Compound, Case, Theory, Remark, Energy barrier measured from the isolated adsorbed reactants [eV]
hfac(ads) + O(ads) → CF3C(O)CC(CF3)O(ads) + OH(ads) on Ir(100), hfac: hexafluoroacetylacetonate, r2SCAN+rVV10//rev-vdW-DF2, "the same calculation in rev-vdW-DF2 missed its lab check; the barrier may be too low, as DFT didn't follow the whole path", 0.98
the reaction RhCl(CO)2* + B* → Rh(CO)2* + BCl* on Rh(100), -, RPBE//rev-vdW-DF2, -, 0.71
reaction Ru(dmpd)2* + O* → Ru(CH3C(CH)CHC(CH2)CH3)(dmpd)* + OH* on Ru(0001) precovered with 5.0 O per nm², "1.59 nm² cell, dmpd: 2,4-dimethylpentadienyl", r2SCAN+rVV10//rev-vdW-DF2, the same calculation in rev-vdW-DF2 missed its lab check on clean surfaces' barriers, 1.24
the reaction MoO2Cl2* + B* → MoO2Cl* + BCl* on Mo(321) precovered with 16.2 B per nm², 1.11 nm² cell, rev-vdW-DF2, "this method missed its lab check on clean surfaces' barriers; it may split as it lands; the barrier may be far too high, as the path may not begin at the reactant's lowest pose; the surface itself rearranges; the layer rearranges into a higher form than its reference, and a lower one may exist; the search may have missed a lower arrangement of the layer", 1.40